Within vdW-DF, ordered In₀.₄Al₀.₆P₀.₄As₀.₆ (C2) is found to have a computed Eg (direct) of 1.619 eV. the Sr₂CN₂F₂(112̄0) surface (P3̄m1) (8.0 Å thick layer) was studied in DFT-HSE06, where its computed Eg (direct) equals 3.787 eV.